Simulation summary

We ran HSE06 hybrid DFT on Cr on Zr's site in monoclinic ZrO2 (space group P21/c) (charge +1, spin 1/2, about C1 symmetry, nucleus: Zr with 7 O at 2.06 to 2.31 Å, 3.33 Å from the atom with the most spin) (remark: not checked against measurements) and found that its CQ(⁹¹Zr) is -32.9 MHz and its ηQ is 0.29.